- wurtzite-structure GaN containing 8.33 at.% calcium and 8.33 at.% silicon relative to total cations, (0001)-oriented film at -2% biaxial strain, single Ga$_{40}$Ca$_{4}$Si$_{4}$N$_{48}$ special quasirandom structure, lowest unconstrained polarization-switching path found for 48 formula units: DFT-LDA (remark: not checked against measurements) barrier height for polarization switching 107.9 meV per formula unit
- Pca2₁ Hf$_{0.5}$Zr$_{0.5}$O$_{2}$ with 18.8% Tb on cation sites, compensated by vacancies on 4.69% of O sites, fully relaxed, one Hf$_{13}$Zr$_{13}$Tb$_{6}$O$_{61}$ SQS, lowest unconstrained polarization switching pathway found for 32 f.u.: r2SCAN+rVV10 (remark: not checked against measurements; the polar phase is strongly distorted; a more distorted form of the stress-free polar phase is lower) barrier height for polarization switching 64.4 meV per formula unit
- wurtzite Zn$_{0.67}$Mg$_{0.33}$O with gallium substituted on 4.17% of cation sites and a compensating cation-vacancy concentration of 2.08% of cation sites, fully relaxed, one Zn$_{29}$Mg$_{16}$Ga$_{2}$O$_{48}$ SQS, lowest unconstrained polarization switching pathway found for 48 f.u.: DFT (PBEsol) (remark: not checked against measurements) barrier height for polarization switching 41.8 meV per formula unit
- polar orthorhombic (Pca21) HfO2 with uncompensated vacancies on 3.12% of the O sites, (001) film at -2% biaxial strain, Hf32O62 cell, uniform polarization reversal with oxygen crossing the cation planes, through Pbcm: HSE06 on r2SCAN+rVV10 geometries (remark: not checked against measurements) barrier height for polarization switching 157.8 meV per formula unit
- wurtzite-structure Al$_{0.75}$Sc$_{0.25}$N containing 8.33 at.% magnesium and 8.33 at.% zirconium relative to total cations, stress-free, one Al$_{28}$Sc$_{12}$Zr$_{4}$Mg$_{4}$N$_{48}$ SQS, homogeneous ferroelectric reversal along the path through the layered-hexagonal nonpolar reference: DFT-LDA (remark: not checked against measurements) barrier height for polarization switching 22.3 meV per formula unit, relative energy of the reversed state (initial state = 0, dopants not redistributed) 4.3 meV per formula unit, P$_{s}$ = ΔP/2 along the c axis 99.3 μC/cm2
- wurtzite-structure GaN containing 16.7 at.% zinc and 16.7 at.% hafnium relative to total cations, (0001)-oriented film at -2% biaxial strain, single Ga$_{32}$Zn$_{8}$Hf$_{8}$N$_{48}$ special quasirandom structure, lowest unconstrained polarization-switching path found for 48 formula units: DFT (PBEsol) (remark: not checked against measurements) barrier height for polarization switching 98.9 meV per formula unit
- polar Pca2₁ phase of ZrO$_{2}$ with 3.12 cat.% Al and Cl on 1.56% of anion sites, fully relaxed, one Zr$_{31}$AlO$_{63}$Cl SQS, lowest unconstrained polarization switching pathway found for 32 f.u.: DFT (r2SCAN) (remark: not checked against measurements) barrier height for polarization switching 32.1 meV per formula unit
- wurtzite AlN with Mg on 37.5% of the cation sites and Mo on 12.5% of the cation sites, stress-free, one quasi-random Al24Mg18Mo6N48 cell, lowest unconstrained path found for polarization reversal in 48 formula units: r2SCAN+rVV10 (remark: not checked against measurements; an electronic state is unsure; a structure has almost no gap, so the k-mesh may be too coarse; the saddle is unconfirmed; a structure wasn't relaxed in its final electronic state; sensitive to the k-mesh or electronic state) barrier height for polarization switching 28.0 meV per formula unit